When single-layer SnSe with the SnS-type structure (at +4% strain along the zigzag axis with the other axis held, relaxed from a polar start) is calculated with r2SCAN+rVV10 (remark: not checked against measurements), the distance from 5-fold coordinated tin to the nearest selenium atom is 2.69 Å and the max. Sn-Se distance (Sn CN = 5) is 3.42 Å.